Q: What does optB88-vdW//rev-vdW-DF2 give for Ru(dmbd)(CO)3 adsorbed on Ru(0001) precovered with 7.5 O per nm² (1.59 nm² cell, dmbd: 2,3-dimethylbutadiene) (remark: the same calculation in rev-vdW-DF2 missed its lab check on clean surfaces; an adsorbed state may be short-lived; a ligand is bound by another atom than usual)?
A: The E_ads − E_ads(clean surface), positive if weaker is 1.31 eV.